trigonal LaLi₃PSb (space group P3m1, no. 156), using the Li₃LaPAs cell parameters by hybrid DFT (HSE06) => calculated electronic band gap 0.32 eV
cubic InAl₃As₄ (space group P4̄3m, no. 215), uniaxial [110] strain of +1% by DFT (r2SCAN) => calculated electronic band gap 1.81 eV
tetragonal Al₂CdTe₄ (space group I4̄, no. 82), at p = 4 GPa by DFT (PBE) => calculated electronic band gap 1.38 eV
monoclinic indium pyrosilicate (In₂Si₂O₇) (space group C2/m, no. 12), at p = 5 GPa by PBE0@PBE => calculated electronic band gap 5.47 eV
Li2O (space group Pn-3m) by DFT (PBEsol) => calculated electronic band gap 2.69 eV; vs lab value: Li2O (Fm-3m): band gap = 8.0 eV (single crystal)
orthorhombic Al₃B₅N₈ (space group Pmm2, no. 25) by DFT (LDA) => calculated electronic band gap 3.50 eV
diamond cubic elemental silicon (space group Fd3̄m, no. 227) by hybrid DFT (HSE06) => calculated electronic band gap 1.33 eV; vs lab value: band gap = 1.12 eV (cubic, 298 K)
rhombohedral GaYO₃ (space group R3̄, no. 148), R3̄-type order, 71% pairs of dissimilar atoms by optB88-vdW => calculated electronic band gap 4.12 eV
tetragonal NbScBa₂O₆ (space group P4/mmm, no. 123), (001) in-plane biaxial strain of -1% by DFT (PBEsol) => calculated electronic band gap 0.52 eV
monoclinic SnGeO₄ (space group P2/c, no. 13), (001) in-plane biaxial strain of +2% by HSE06@PBE => calculated electronic band gap 2.57 eV
wurtzite gallium mononitride (space group P6₃mc, no. 186), using the AlN cell parameters by hybrid DFT (HSE06) => calculated electronic band gap 4.02 eV; vs lab value: unstrained GaN (wurtzite, P63mc): band gap = 3.44 eV (300 K)
NbTi5C2N2 (space group C2), +2% biaxial strain in the (001) plane by DFT (r2SCAN) => calculated electronic band gap 0.00 eV
orthorhombic Mo₂W₃Si₁₀ (space group Fmmm, no. 69), uniaxial [100] strain of +4.5% by DFT (PBEsol) => calculated electronic band gap 0.00 eV
rutile hafnium(IV) oxide by GW (G₀W₀@PBE) => calculated electronic band gap 5.58 eV; vs lab value: HfO2 (phase not stated): band gap = 6.0 eV
tetragonal ScGaN₂ (space group P4̄m2, no. 115) by GW (G₀W₀@PBE) => calculated electronic band gap 2.95 eV
BaSrTiSnO6 (space group Pmmm), at 7.5 GPa by r2SCAN0 => calculated electronic band gap 5.50 eV
MgHfO3 (space group I4/mcm) by DFT (PBE) => calculated electronic band gap 2.06 eV
monoclinic MoHfO₅ (space group Pm, no. 6) by PBE0@PBE => calculated electronic band gap 2.90 eV
6H-SiC (space group P63mc), started as P63mc by GFN1-xTB (tight binding) => calculated electronic band gap 2.27 eV; vs lab value: band gap = 2.86 eV (6H, 300 K)
monoclinic W₄Se₅Te₃ (space group Cm, no. 8) by rVV10 => calculated electronic band gap 0.77 eV
rhombohedral Zr₃BaO₆ (space group R32, no. 155), at p = 10 GPa by DFT (PBEsol) => calculated electronic band gap 0.00 eV
trigonal Sn₂Ge₅Si (space group P3m1, no. 156) by hybrid DFT (HSE06) => calculated electronic band gap 0.00 eV
orthorhombic MoW₂Ta₂ (space group Fmm2, no. 42), uniaxial [001] strain of -2.4% by rev-vdW-DF2 => calculated electronic band gap 0.00 eV
tetragonal GaInMg (space group I4̄m2, no. 119) by PBE+D3(BJ) => calculated electronic band gap 0.00 eV